DFT results

Compound  Symmetry  System  Method  Result
tetragonal K2SiN2  #139  -  DFT (PBEsol)  ω_max(Γ) of the simulation cell 1225 cm-1
CdZn3S2Se2  Amm2  on the lattice of MgZn3S2Se2  DD-RSH-CAM  calculated direct band gap 2.878 eV